First-principles data

* bare Cu(111), Si atom (bonded to 3 Cl, and to Cu of the surface) of intact adsorbed SiCl3, coverage 1.14 per nm²: r2SCAN+rVV10 shortest Si–Cl bond length 2.06 Å, longest Si–Cl bond 2.12 Å, Si–Cu bond length to the surface 2.24 Å, vertical position with respect to the top non-H surface atom prior to adsorption 2.1 Å